Simulation summary

HSE06 run on Ra2IrNiO6 (space group Fm-3m, No. 225) finished: theoretical widest gap near the Fermi level = 1.458 eV, theoretical gap between filled and empty levels = 1.458 eV, largest spin moment on one atom = 1.797 μB
r²SCAN run on HfLiAu3Hg (space group Cm) finished: transverse speed of sound in a polycrystal = 1.289 km/s, elastic Debye temperature = 164.0 K
GFN1-xTB (tight binding) run on ordered Sn0.0625Si0.4375Ge0.5 (space group P3m1, No. 156), neutral vacant Ge site (site 2 of 4), cell size N_atoms = 32 finished: theoretical gap between filled and empty levels = 0.000 eV
PET-MAD-S 1.6 (machine-learned potential) run on InAl4Sb5 (space group I-4m2), (100) surface, 6.6 Å film finished: surface energy = 0.6 J/m²
r²SCAN run on Co5GaB2 (space group Immm, No. 71) (remark: doubtful: it relaxed to a cell whose proportions differ from the given one's by over 8%) finished: volume = 10 Å³ per atom
v2-sregTM run on kagome FeGe finished: net magnetic moment = 0.7 μB per atom [experiment: FeGe (B20, P213): saturation moment per atom = 0.5 μB (bulk, field-saturated helimagnet)]
r²SCAN run on Ca2MnSbO6 (space group C2/m, No. 12), neutral vacant O site (3-fold site), cell size N_atoms = 40 (remark: not the ground state) finished: net spin moment of the cell = 16 μB, largest spin moment on one atom = 3.429 μB
PBEsol run on MgHf4InN2 (space group P-6m2), (11-20) surface, 6.4 Å film finished: surface energy = 1.9 J/m²
MS1 run on FeCo5Zn2 (space group I4/mmm), (100) surface, 9.8 Å film (remark: doubtful: it includes the strain energy of another functional's geometry) finished: surface energy = 2.1 J/m²
GFN1-xTB (tight binding) run on B3P2N (space group Cmcm, No. 63) finished: volume = 13 Å³ per atom
PBEsol run on Co2BiO6 (11-20) surface (space group P-31m, No. 162), film thickness 4.9 Å finished: density of states within about 0.2 eV of the Fermi level = 0.643 states/eV per atom, spin polarisation near the Fermi level = -56.45 %, largest spin moment on one atom = 0.940 μB
r²SCAN run on YRh4B4 (space group P42/nmc), Ga substituting for B, 1 in 16 finished: substitution energy = 0.2 eV
PBEsol run on InCrFBr2 (space group P4/mmm, No. 123), neutral vacant Cr site, cell size N_atoms = 30 finished: density of states within about 0.4 eV of the Fermi level = 0.208 states/eV per atom, spin polarisation near the Fermi level = 99.27 %, net spin moment of the cell = 18 μB, largest spin moment on one atom = 3.083 μB
HSE06 run on AcOBr (space group P4/nmm), (101) surface, 11.1 Å film finished: ionization potential = 5.0 eV
PBEsol run on SrScAgSSe2 (space group Cmcm, No. 63), neutral vacant Sc site, cell size N_atoms = 36 finished: theoretical widest gap near the Fermi level = 0.558 eV, theoretical gap between filled and empty levels = 0.000 eV
r²SCAN run on Nb4W2C5 (space group C2) finished: density of states within about 0.4 eV of the Fermi level = 0.379 states/eV per atom
r2SCAN+rVV10 run on ordered Cs0.5Rb0.5TlI2 (space group P2/m, No. 10), Pb on the Tl site (site 1 of 2), 1 out of 8 finished: net spin moment of the cell = 1 μB, largest spin moment on one atom = 0.476 μB
rev-vdW-DF2 run on A15 V3Si, Be on the Si site, 1 out of 8 (remark: doubtful: it includes the strain energy of another functional's geometry) finished: substitution energy = 2.1 eV
PBEsol run on CdIn2O4 (space group I4_1/amd, No. 141), Mg on the Cd site, 1 out of 4 finished: theoretical widest gap near the Fermi level = 1.177 eV, theoretical gap between filled and empty levels = 1.177 eV
r²SCAN run on CsGaBiH (space group P3m1, No. 156) finished: elastic constant C44 = 13.51 GPa, Poisson's ratio (Hill average) = 0.254, longitudinal speed of sound in a polycrystal = 2.709 km/s, transverse speed of sound in a polycrystal = 1.555 km/s, elastic Debye temperature = 165.4 K
r2SCAN+SOC run on Ta2Nb5 (0001) surface (space group R-3m, No. 166), film thickness 13.3 Å finished: density of states within about 0.2 eV of the Fermi level = 1.220 states/eV per atom
HSEsol run on TaNb4CN4 (space group I4mm), (110) surface, 6.6 Å film (remark: doubtful: it includes the strain energy of another functional's geometry) finished: surface energy = 1.8 J/m²
MEAM (force field) run on Pt4Cu3 (space group I4/mmm) finished: volume = 14 Å³ per atom
N12 run on Hf5In3 (space group Cmmm, No. 65) finished: density of states within about 0.4 eV of the Fermi level = 0.834 states/eV per atom
sX-LDA run on ordered Cs0.5K0.5NaTe (space group P-3m1, No. 164) finished: theoretical band gap = 2.2 eV
HISS run on RbNa2Bi (110) surface (space group Fm-3m, No. 225), film thickness 14.1 Å (remark: doubtful: it includes the strain energy of another functional's geometry) finished: surface energy = 0.3 J/m²
HSE12s run on Mg8Au3Bi2 (010) surface (space group Cmmm, No. 65), film thickness 21.9 Å finished: work function = 4.5 eV
LDA run on Bi2S2Se (space group R-3m, No. 166), two-dimensional structure, 2L finished: cleavage energy = 0.2 J/m²
PET-OMAD-S (machine-learned potential) run on TiIr5 (space group Cmmm) (remark: without LO-TO splitting) finished: highest zone-center phonon frequency = 267 cm⁻¹
HSE06 run on Cs2AgIrCl6 (space group Fm-3m, No. 225) finished: formation energy = -1.3 eV per atom
optPBE-vdW run on ordered Cs0.5K0.5ZnSb0.5P0.5 (space group C2/m, No. 12) (remark: doubtful: it includes the strain energy of another functional's geometry) finished: energy of mixing from CsKZn2Sb2 and CsKZn2P2 in the P-3m1 structure = 20.01 meV/atom
PBEsol run on Co4Ni5 (100) surface (space group I4/mmm, No. 139), film thickness 14.7 Å finished: work function = 4.7 eV